Calculated properties

At the EAM (force field) level, NiPt$_5$Fe$_2$ (space group I4/mmm, No. 139) (-2.4% biaxial strain parallel to (001)) shows an energy relative to the unstrained structure of 10.52 meV atom⁻¹ and a half-trace of the in-plane stress tensor (compression negative) of -5.391 GPa.
At the non-SCC DFTB (tight binding) level, 15R-silicon carbide (space group R3m, No. 160) (ε_[11$\bar{2}$0] = -1.6%, uniaxial) shows an energy relative to the unstrained structure of 3.922 meV atom⁻¹ and a uniaxial tensile stress (negative in compression) of -7.584 GPa.
At the MACE-MPA-0 (machine-learned potential) level, Ge$_6$SiC (space group R3m, No. 160) (ε_[0001] = -1%, uniaxial) shows an energy relative to the unstrained structure of 0.701 meV atom⁻¹ and a uniaxial tensile stress (negative in compression) of -1.113 GPa.
At the optPBE-vdW level, In$_3$GaAl$_2$N$_6$ (space group P3m1, No. 156) (+1.2% biaxial strain parallel to (0001)) shows an energy relative to the unstrained structure of 3.335 meV atom⁻¹ and a half-trace of the in-plane stress tensor (compression negative) of 3.350 GPa.
At the PET-MAD-S 1.6 (machine-learned potential) level, RbNaS (space group P4/nmm, No. 129) (uniaxially strained by +1% along [001], zero transverse strain) shows an energy relative to the unstrained structure of 0.309 meV atom⁻¹ and a uniaxial tensile stress (negative in compression) of 0.351 GPa.
According to LDA, L12 Pd$_3$Sn (space group Pm$\bar{3}$m, No. 221) (-0.75% biaxial strain parallel to (111)) has an energy relative to the unstrained structure of 1.794 meV atom⁻¹ and a half-trace of the in-plane stress tensor (compression negative) of -2.589 GPa.
According to PBEsol, PdF4 (space group Fdd2) (+1.6% biaxial strain in the (001) plane) has an energy relative to the unstrained structure of 1.781 meV atom⁻¹ and a half-trace of the in-plane stress tensor (compression negative) of 1.457 GPa.
According to MACE-MPA-0 (machine-learned potential), LiIBr2 (space group P63/mmc) (-2% strain applied along the [1-100] axis) has an energy relative to the unstrained structure of 0.733 meV atom⁻¹ and a uniaxial tensile stress (negative in compression) of -0.383 GPa.